Computed values

bare ruthenium(0001) versus amorphous HfO2, OH coverage 6.7 nm⁻², initial uptake of bis(ethylcyclopentadienyl)ruthenium after the inhibitor 3-hexyne (100 Pa; a full layer wherever it stays), partial pressure of the precursor: 10 Pa / transition-state theory on r2SCAN+rVV10 (no better than guessing on published processes) (remark: this method missed its lab check on sticking probabilities; first steps on ideal surfaces, not a film's selectivity; one patch of a glass that a learned potential made; this approach missed its lab check on selectivity; uptake on Ru(0001) is rough) / lg of the substrate-to-substrate uptake rate ratio, Ru(0001) divided by HfO2, T = 250 °C: -1.6 / lg of the substrate-to-substrate uptake rate ratio, Ru(0001) divided by HfO2, T = 350 °C: -1.3